First-principles data

- Si36N22C28H54 model of a-SiCN:H at 39 at% H, reaction Si-CH3 + HBr → Si-Br + CH4 of one molecule with one Si-CH3 bond, for cleavage of one typical 1.87 Å bond between the attacked Si center with 1 H and 3 C ligands and a leaving C connected to 3 H and 1 Si at 105, 113 and 114 degrees to that bond: transition-state theory on r²SCAN+rVV10 (remark: not checked against measurements; the glass is a bond-switching model; a higher saddle may lie on the way; no tunnelling or back reaction) base-10 logarithm of the ZPE-inclusive rate prefactor in s⁻¹ at 25 °C 12.6, log10 of the first-order rate constant in s⁻¹ at 400 °C for a molecule adjacent to the bond 4.2, log₁₀ k_eff (effective rate per bond in s⁻¹, equilibrium with 1 bar gas, 400 °C) -2.0, base-10 logarithm of the ZPE-inclusive rate prefactor in s⁻¹ at 400 °C 12.4, log10 of the first-order rate constant in s⁻¹ at 900 °C for a molecule adjacent to the bond 7.6, log₁₀ k_eff (effective rate per bond in s⁻¹, equilibrium with 1 bar gas, 900 °C) 1.3
- amorphous SiOCN with 11% H (modelled as Si40O40N18C10H14), reaction Si-O + H2O → Si-OH + H-O of one molecule with one Si-O bond, at one 1.66 Å bond picked as typical, with the attacked Si bonded to 2 O, 1 N and 1 C, and the leaving O to 2 Si at an angle of 120° to the bond: transition-state theory on r²SCAN+rVV10 (remark: not checked against measurements; the glass is a bond-switching model; the attacked bond doesn't fully break; no tunnelling or back reaction) base-10 logarithm of the ZPE-inclusive rate prefactor in s⁻¹ at 25 °C 13.1, log10 of the first-order rate constant in s⁻¹ at 400 °C for a molecule adjacent to the bond -2.8, log₁₀ k_eff (effective rate per bond in s⁻¹, equilibrium with 1 bar gas, 400 °C) -6.4, base-10 logarithm of the ZPE-inclusive rate prefactor in s⁻¹ at 400 °C 12.2, log10 of the first-order rate constant in s⁻¹ at 900 °C for a molecule adjacent to the bond 3.3, log₁₀ k_eff (effective rate per bond in s⁻¹, equilibrium with 1 bar gas, 900 °C) -1.5
- a-SiO_x with x = 1.5 (simulation cell: Si44O66), reaction Si-Si + NH3 → Si-NH2 + H-Si of one molecule with one Si-Si bond, for cleavage of one 2.42 Å bond chosen for its low TS energy, with attack on Si bound to 2 O and 2 Si, the leaving-group Si joined to 2 O and 2 Si at 102°, 111° and 117° to the cleaved bond: transition-state theory on r²SCAN+rVV10 (remark: not checked against measurements; the glass is a bond-switching model; no tunnelling or back reaction) base-10 logarithm of the ZPE-inclusive rate prefactor in s⁻¹ at 900 °C 13.2
- a-SiC:H (42 at.% H, Si40C44H60), reaction Si-CH3 + HCl → Si-Cl + CH4 of one molecule with one Si-CH3 bond, at one 1.88 Å bond picked for a low transition state and as typical, with the attacked Si bonded to 4 C, and the leaving C to 3 H and 1 Si at angles of 106°, 108° and 120° to the bond: transition-state theory on r²SCAN+rVV10 (remark: not checked against measurements; the glass is a bond-switching model; a higher saddle may lie on the way; no tunnelling or back reaction) base-10 logarithm of the ZPE-inclusive rate prefactor in s⁻¹ at 25 °C 13.5, log10 of the first-order rate constant in s⁻¹ at 400 °C for a molecule adjacent to the bond 6.5, log₁₀ k_eff (effective rate per bond in s⁻¹, equilibrium with 1 bar gas, 400 °C) -3.7, base-10 logarithm of the ZPE-inclusive rate prefactor in s⁻¹ at 400 °C 13.1, log10 of the first-order rate constant in s⁻¹ at 900 °C for a molecule adjacent to the bond 9.2, log₁₀ k_eff (effective rate per bond in s⁻¹, equilibrium with 1 bar gas, 900 °C) 0.2
- porous organosilicate glass (SiCOH) with a CH3:Si ratio of 2:3 (Si27C18O45H54 model), reaction Si-O + HF → Si-F + H-O of one molecule with one Si-O bond, attack at the Si of one SiO3C1 unit, 1.62 Å bond taken as typical, leaving O shared by 2 Si with a bridging angle of 141°: transition-state theory on r²SCAN+rVV10 (remark: not checked against measurements; the glass is a bond-switching model; no tunnelling or back reaction) base-10 logarithm of the ZPE-inclusive rate prefactor in s⁻¹ at 25 °C 12.7, log10 of the first-order rate constant in s⁻¹ at 400 °C for a molecule adjacent to the bond 2.3, log₁₀ k_eff (effective rate per bond in s⁻¹, equilibrium with 1 bar gas, 400 °C) -1.4, base-10 logarithm of the ZPE-inclusive rate prefactor in s⁻¹ at 400 °C 12.1, log10 of the first-order rate constant in s⁻¹ at 900 °C for a molecule adjacent to the bond 6.3, log₁₀ k_eff (effective rate per bond in s⁻¹, equilibrium with 1 bar gas, 900 °C) 1.5
- low-density amorphous form of SiO2, reaction Si-O + HF → Si-F + H-O of one molecule with one Si-O bond, for one 1.62 Å Si–O bond chosen for its low-energy transition state, attacked Si coordinated by 4 O, leaving O by 2 Si, Si–O–Si angle 129°: transition-state theory on r²SCAN+rVV10 (remark: not checked against measurements; the glass is a bond-switching model; the attacked bond doesn't fully break; no tunnelling or back reaction) base-10 logarithm of the ZPE-inclusive rate prefactor in s⁻¹ at 900 °C 11.7
- Zn2SiO4 glass, reaction Si-O + H2O → Si-OH + H-O of one molecule with one Si-O bond, one scissile bond (1.6 Å, chosen for a low TS), attacked Si center bound to 4 O, leaving-group O to 1 Si and 1 Zn at 109° to the scissile bond: transition-state theory on r²SCAN+rVV10 (remark: not checked against measurements; a learned potential made the glass; other bonds change too; the highest of 2 saddles; includes the molecule's move from another atom, where it may react more easily; no tunnelling or back reaction) base-10 logarithm of the ZPE-inclusive rate prefactor in s⁻¹ at 25 °C 13.4, base-10 logarithm of the ZPE-inclusive rate prefactor in s⁻¹ at 400 °C 13.4, base-10 logarithm of the ZPE-inclusive rate prefactor in s⁻¹ at 900 °C 13.5
- As2Se3 glass, reaction As-As + H2O → As-OH + H-As of one molecule with one As-As bond, at one 2.48 Å bond picked as typical, with the attacked As bonded to 2 Se and 1 As, and the leaving As to 2 Se and 1 As at angles of 87° and 88° to the bond: transition-state theory on r²SCAN+rVV10 (remark: not checked against measurements; a learned potential made the glass; other bonds change too; no tunnelling or back reaction) base-10 logarithm of the ZPE-inclusive rate prefactor in s⁻¹ at 25 °C 14.0, log10 of the first-order rate constant in s⁻¹ at 400 °C for a molecule adjacent to the bond -3.7, log₁₀ k_eff (effective rate per bond in s⁻¹, equilibrium with 1 bar gas, 400 °C) -7.6, base-10 logarithm of the ZPE-inclusive rate prefactor in s⁻¹ at 400 °C 12.8, log10 of the first-order rate constant in s⁻¹ at 900 °C for a molecule adjacent to the bond 2.9, log₁₀ k_eff (effective rate per bond in s⁻¹, equilibrium with 1 bar gas, 900 °C) -2.1